First-principles data

Q: What does r2SCAN+SOC give for HfZrSn2S8 (I-4m2, tetragonal)?
A: The cell volume per atom is 23.7 Å³ per atom.